First-principles data

1. diamond cubic Si (space group Fd-3m), Au on Si's site next to interstitial Cr, in its lowest form at each charge: DD-r²SCAN (remark: the spin is unsure) transition level above valence band (+1/0) 0.26 eV, pressure coefficient of the transition level's height above the valence band (+1/0) -5 meV/GPa, pressure coefficient of the transition level's depth below the conduction band (+1/0) -12 meV/GPa
2. substitutional defect As_W in an unsupported 2H-WS$_2$ sheet one monolayer thick: dielectric-dependent range-separated hybrid r²SCAN (remark: such values missed their lab check) transition level above valence band (+1/0) 0.48 eV, transition level below conduction band (+1/0) 2.45 eV, transition level relative to the vacuum level (+1/0) -5.95 eV, transition level above valence band (0/-1) 1.55 eV, transition level below conduction band (0/-1) 1.38 eV, transition level relative to the vacuum level (0/-1) -4.88 eV